Calculated properties

formula & theory & density of electronic states g(E) within roughly 0.2 eV on either side of the Fermi level [states/eV per atom] & Fermi velocity averaged over the Fermi surface [10⁵ m/s] \\
\hline
δ2-molybdenum mononitride & WC & 0.465 & 6.985 \\